Task: estimate the PBEsol result for MnFe9Co2 [P4/mmm].
Answer: mean density of states in a window of roughly ±0.4 eV centred on EF 0.966 states/eV per atom, spin polarization near the Fermi level 18.97 % and highest spin magnetic moment among all atomic sites 2.542 μ_B

Task: estimate the r²SCAN result for orthorhombic MnRh6CdIn4 intermetallic [Cmmm, No. 65].
Answer: V/N 16.1 A^3/atom

Task: estimate the LDA result for V_{O} (q = 0) (site 4 of 4) in monoclinic MgO8Cl2 [P21/c, No. 14] (44-atom supercell, referenced to the pure elements) (remark: doubtful: it includes the strain energy of another functional's geometry).
Answer: defect formation enthalpy ΔHf 1.13 eV

Task: estimate the r²SCAN result for a film with its surfaces parallel to the (101) planes of NiCuIn4 intermetallic (≈7-Å-thick layer, film plane {111} in the underlying cubic frame, outermost In exchanged for Al).
Answer: mean density of states in a window of roughly ±0.2 eV centred on EF 0.308 states/eV per atom